Computed values

Formula & Symmetry & Case & Functional & Remark & Surface energy [J/m²] \\
\hline
Cu₈Ag (10-11) & R-3 & film thickness 7.6 Å & hybrid DFT (HSE06) & doubtful: it includes the strain energy of another functional's geometry & 1.52 \\
Al₄P₂AsSb (11-20) & P3m1 & film thickness 8.0 Å & PBEsol+D3(BJ) & doubtful: it includes the strain energy of another functional's geometry & 0.89 \\